Calculated properties

## Ti2Co2Pt2ZnAl (P-4m2)
r2SCAN results
remark: metallic, and in good metals electrons carry most of the heat
Pugh's ratio B/G: 2.25
P-wave velocity VP: 5.34 km s⁻¹
sound velocity vT (shear mode): 2.82 km s⁻¹
average speed of sound: 3.15 km s⁻¹
θD: 391 K
minimal lattice thermal conductivity (k_min): 1.1 W/(m K)

## MgCrO3 (P-1)
r2SCAN+U results
Pugh's ratio B/G: 1.87
P-wave velocity VP: 8.51 km s⁻¹
sound velocity vT (shear mode): 4.75 km s⁻¹
average speed of sound: 5.29 km s⁻¹
θD: 736 K
minimal lattice thermal conductivity (k_min): 2.2 W/(m K)

## C13H10CdFNO5 (P-1)
r2SCAN+rVV10 results
Pugh's ratio B/G: 2.32
P-wave velocity VP: 3.46 km s⁻¹
sound velocity vT (shear mode): 1.81 km s⁻¹
average speed of sound: 2.03 km s⁻¹
θD: 278 K
minimal lattice thermal conductivity (k_min): 0.84 W/(m K)

## Ti2PdPtCu2In2 (P-4m2)
r2SCAN results
remark: metallic, and in good metals electrons carry most of the heat
Pugh's ratio B/G: 4.68
P-wave velocity VP: 4.47 km s⁻¹
sound velocity vT (shear mode): 1.82 km s⁻¹
average speed of sound: 2.06 km s⁻¹
θD: 245 K
minimal lattice thermal conductivity (k_min): 0.72 W/(m K)

## Hf2Pd4ZnAl (P-3m1)
r2SCAN results
remark: metallic, and in good metals electrons carry most of the heat
Pugh's ratio B/G: 3.26
P-wave velocity VP: 4.60 km s⁻¹
sound velocity vT (shear mode): 2.15 km s⁻¹
average speed of sound: 2.42 km s⁻¹
θD: 281 K
minimal lattice thermal conductivity (k_min): 0.76 W/(m K)

## MoFeGe (F-43m)
r2SCAN results
Pugh's ratio B/G: 2.06
P-wave velocity VP: 6.49 km s⁻¹
sound velocity vT (shear mode): 3.52 km s⁻¹
average speed of sound: 3.93 km s⁻¹
θD: 480 K
minimal lattice thermal conductivity (k_min): 1.3 W/(m K)

## C12H21NO4 (P1)
r2SCAN+rVV10 results
Pugh's ratio B/G: 1.97
P-wave velocity VP: 3.66 km s⁻¹
sound velocity vT (shear mode): 2.01 km s⁻¹
average speed of sound: 2.24 km s⁻¹
θD: 330 K
minimal lattice thermal conductivity (k_min): 1.0 W/(m K)

## Mg3PdAu12 (P4/mmm)
r2SCAN results
remark: metallic, and in good metals electrons carry most of the heat
Pugh's ratio B/G: 5.03
P-wave velocity VP: 3.32 km s⁻¹
sound velocity vT (shear mode): 1.32 km s⁻¹
average speed of sound: 1.49 km s⁻¹
θD: 172 K
minimal lattice thermal conductivity (k_min): 0.50 W/(m K)

## VNi2Pt (I-4m2)
r2SCAN results
remark: metallic, and in good metals electrons carry most of the heat
Pugh's ratio B/G: 2.22
P-wave velocity VP: 5.56 km s⁻¹
sound velocity vT (shear mode): 2.95 km s⁻¹
average speed of sound: 3.30 km s⁻¹
θD: 426 K
minimal lattice thermal conductivity (k_min): 1.2 W/(m K)

## Ca2LaN2 (R-3m)
r2SCAN+rVV10 results
remark: metallic, and in good metals electrons carry most of the heat
Pugh's ratio B/G: 2.89
P-wave velocity VP: 4.44 km s⁻¹
sound velocity vT (shear mode): 2.16 km s⁻¹
average speed of sound: 2.43 km s⁻¹
θD: 258 K
minimal lattice thermal conductivity (k_min): 0.62 W/(m K)

## NaBa3PdO6 (R-3c)
r2SCAN results
remark: metallic, and in good metals electrons carry most of the heat
Pugh's ratio B/G: 2.10
P-wave velocity VP: 4.96 km s⁻¹
sound velocity vT (shear mode): 2.68 km s⁻¹
average speed of sound: 2.99 km s⁻¹
θD: 353 K
minimal lattice thermal conductivity (k_min): 0.91 W/(m K)

## LaTiAsO2 (Cmcm)
r2SCAN results
remark: metallic, and in good metals electrons carry most of the heat
Pugh's ratio B/G: 1.82
P-wave velocity VP: 6.11 km s⁻¹
sound velocity vT (shear mode): 3.44 km s⁻¹
average speed of sound: 3.83 km s⁻¹
θD: 453 K
minimal lattice thermal conductivity (k_min): 1.1 W/(m K)

## LiFe6Ge4 (R-3m)
r2SCAN results
remark: metallic, and in good metals electrons carry most of the heat
Pugh's ratio B/G: 1.84
P-wave velocity VP: 5.45 km s⁻¹
sound velocity vT (shear mode): 3.06 km s⁻¹
average speed of sound: 3.40 km s⁻¹
θD: 429 K
minimal lattice thermal conductivity (k_min): 1.2 W/(m K)

## ordered Ag2Te0.5Se0.5 (Amm2)
r2SCAN results
remark: metallic, and in good metals electrons carry most of the heat
Pugh's ratio B/G: 4.71
P-wave velocity VP: 3.00 km s⁻¹
sound velocity vT (shear mode): 1.22 km s⁻¹
average speed of sound: 1.38 km s⁻¹
θD: 145 K
minimal lattice thermal conductivity (k_min): 0.38 W/(m K)

## ordered YIn0.8Ga0.2 (P4/mmm)
r2SCAN results
remark: metallic, and in good metals electrons carry most of the heat
Pugh's ratio B/G: 2.38
P-wave velocity VP: 3.94 km s⁻¹
sound velocity vT (shear mode): 2.05 km s⁻¹
average speed of sound: 2.29 km s⁻¹
θD: 231 K
minimal lattice thermal conductivity (k_min): 0.51 W/(m K)

## ZnNiP2O7 (P21/c)
r2SCAN+U results
Pugh's ratio B/G: 2.12
P-wave velocity VP: 7.16 km s⁻¹
sound velocity vT (shear mode): 3.86 km s⁻¹
average speed of sound: 4.30 km s⁻¹
θD: 579 K
minimal lattice thermal conductivity (k_min): 1.7 W/(m K)

## C18H18AuN6NaO2S6 (P-1)
r2SCAN+rVV10 results
Pugh's ratio B/G: 2.92
P-wave velocity VP: 3.09 km s⁻¹
sound velocity vT (shear mode): 1.50 km s⁻¹
average speed of sound: 1.68 km s⁻¹
θD: 220 K
minimal lattice thermal conductivity (k_min): 0.65 W/(m K)

## Hf4PtAg (P4/mmm)
r2SCAN results
remark: metallic, and in good metals electrons carry most of the heat
Pugh's ratio B/G: 2.35
P-wave velocity VP: 3.91 km s⁻¹
sound velocity vT (shear mode): 2.04 km s⁻¹
average speed of sound: 2.28 km s⁻¹
θD: 251 K
minimal lattice thermal conductivity (k_min): 0.61 W/(m K)

## CaYPd2Ga2 (P-3m1)
r2SCAN results
remark: metallic, and in good metals electrons carry most of the heat
Pugh's ratio B/G: 2.92
P-wave velocity VP: 4.07 km s⁻¹
sound velocity vT (shear mode): 1.97 km s⁻¹
average speed of sound: 2.22 km s⁻¹
θD: 240 K
minimal lattice thermal conductivity (k_min): 0.59 W/(m K)

## zirconium dichloride (P-1)
r2SCAN+rVV10 results
Pugh's ratio B/G: 1.46
P-wave velocity VP: 4.09 km s⁻¹
sound velocity vT (shear mode): 2.45 km s⁻¹
average speed of sound: 2.71 km s⁻¹
θD: 281 K
minimal lattice thermal conductivity (k_min): 0.61 W/(m K)

## Pr2SnS5 (Pbam)
r2SCAN results
Pugh's ratio B/G: 2.16
P-wave velocity VP: 4.81 km s⁻¹
sound velocity vT (shear mode): 2.57 km s⁻¹
average speed of sound: 2.87 km s⁻¹
θD: 303 K
minimal lattice thermal conductivity (k_min): 0.70 W/(m K)

## Sr7Al4Si9 (Fmm2)
r2SCAN results
remark: metallic, and in good metals electrons carry most of the heat
Pugh's ratio B/G: 1.43
P-wave velocity VP: 5.52 km s⁻¹
sound velocity vT (shear mode): 3.32 km s⁻¹
average speed of sound: 3.67 km s⁻¹
θD: 373 K
minimal lattice thermal conductivity (k_min): 0.79 W/(m K)

## Ag2MgTeSe4 (Imma)
r2SCAN results
remark: metallic, and in good metals electrons carry most of the heat
Pugh's ratio B/G: 2.64
P-wave velocity VP: 3.94 km s⁻¹
sound velocity vT (shear mode): 1.98 km s⁻¹
average speed of sound: 2.22 km s⁻¹
θD: 234 K
minimal lattice thermal conductivity (k_min): 0.55 W/(m K)

## TaMnPt6 (P4/mmm)
r2SCAN results
remark: metallic, and in good metals electrons carry most of the heat
Pugh's ratio B/G: 2.44
P-wave velocity VP: 4.50 km s⁻¹
sound velocity vT (shear mode): 2.32 km s⁻¹
average speed of sound: 2.60 km s⁻¹
θD: 311 K
minimal lattice thermal conductivity (k_min): 0.82 W/(m K)